Simulation summary

[HSE06 on r²SCAN geometries] low-density amorphous InGaZnO₄ (4.75 g/cm³), In atom (neighbours O at 2.06, 2.12, 2.13, 2.18 and 2.20 Å; nearest metal Ga at 3.01 Å; 4.63 Å from the defect) at an O vacancy (charge +1; the missing O was bonded to 2 Ga and 1 Zn; nearest metals Ga at 1.7 Å, Ga at 1.9 Å, Zn at 2.3 Å, Ga at 3.6 Å and In at 3.8 Å) (remark: not checked against measurements; a learned potential made the glass; this method's Ga and In couplings were 30 to 70% too small in two measured radicals; the isotropic part lacks core polarization; this form is never the stable one in HSE06): ¹¹⁵In isotropic hyperfine coupling constant = 133 MHz, principal hyperfine parameter Aii of ¹¹⁵In (smallest in magnitude) = 128 MHz, ¹¹⁵In A-tensor principal value (middle by absolute value) = 129 MHz, strongest principal hyperfine coupling to the indium-115 nucleus = 144 MHz